- Nb3SeS [Cmcm, orthorhombic]: MS-B86bl (remark: doubtful: it includes the strain energy of another functional's geometry) enthalpy of mixing ΔH_mix from the I4/mmm end members Nb3Se2 and Nb3S2 -6.350 meV/atom